Computed values

Pd6Zn2B (Fm-3m, no. 225), (111) surface, film thickness 18.3 Å by r²SCAN => surface energy 1.4 J/m^2
EuRu2P2 (I4/mmm), neutral P-on-Ru antisite, 25-atom cell, from the pure elements by GGA-PBEsol => formation enthalpy 2.7 eV
HfZnGa2 (P4/mmm), neutral Ga vacancy, 32-atom cell by GGA-PBEsol => electronic DOS in a window of about ±0.4 eV centered on the Fermi energy 0.269 states/eV per atom
NbVSb4 (Cm, no. 8), (010) surface, film thickness 5.4 Å by vdW-DF2 => work function Φ 4.3 eV
ordered Ta0.5Nb2.5W2Mo2 (Amm2, no. 38) by PET-MAD-S 1.6 (machine-learned potential) => transverse sound velocity v_t of the polycrystalline aggregate 2.433 km/s, elastic Debye temperature θ_D 316.3 K
MgZr (P4/nmm, no. 129), (101) surface, film thickness 8.7 Å by GGA-PBEsol => work function Φ 3.6 eV
RuInO4, film, in (001) orientation,, thickness t ≈ 8 Å (ordered-cell indices), S substitution at the outermost O sites by HSE => electronic DOS in a window of about ±0.2 eV centered on the Fermi energy 0.161 states/eV per atom, DOS spin polarization near E_F 0.52 %, maximum local spin moment 0.560 μB
Ta4Rh (I4/m, no. 87), (110) surface, film thickness 10.1 Å by MACE-MPA-0 (machine-learned potential) => surface energy 2.9 J/m^2
La2RuNi3 (R-3m, no. 166), substitutional yttrium on the lanthanum site, 1/8 substitution by r²SCAN+SOC => electronic DOS in a window of about ±0.4 eV centered on the Fermi energy 0.784 states/eV per atom
ZnO2 (Pa-3), Cu substituting for Zn, 1 in 16 by GGA-PBEsol => substitution energy 2.0 eV
MnFe2Ni3 (Amm2, no. 38), (010) surface, film thickness 3.4 Å by HSE => work function Φ 4.0 eV
Fe5Co4Ni (P4/m) by GGA-PBEsol => electronic DOS in a window of about ±0.4 eV centered on the Fermi energy 1.000 states/eV per atom, DOS spin polarization near E_F -68.56 %, maximum local spin moment 2.688 μB
SrMg5Te2Se4 (C2, no. 5) by GGA-PBEsol => hole eff. mass (directional harmonic avg.) 0.341 m₀, energy relative to the composition-weighted average of SrMg5Te6 and SrMg5Se6 in their C2/m forms 22.79 meV per atom
IrNiCu2Al4 (Cmm2, no. 35), neutral nickel-site vacancy, 32-atom simulation cell by AM05 => electronic DOS in a window of about ±0.4 eV centered on the Fermi energy 0.297 states/eV per atom
Zr2VN2 (C2/m, no. 12), (110) surface, film thickness 8.2 Å by PBEsol+DMFT => largest screened d-shell local moment in the paramagnetic phase 0.287 μB, largest instantaneous d-electron local moment 1.795 μB, quasiparticle mass enhancement factor m*/m_b 1.155
Ba2SrRu3O9 (R-3m, no. 166) by SevenNet-0 (machine-learned potential) => C44 14.12 GPa, maximum phonon frequency at Γ (simulation cell) 596.5 1/cm, Voigt-Reuss-Hill Poisson ratio ν_VRH 0.384, longitudinal wave velocity of the polycrystalline aggregate 4.635 km/s, transverse sound velocity v_t of the polycrystalline aggregate 2.009 km/s, elastic Debye temperature θ_D 280.3 K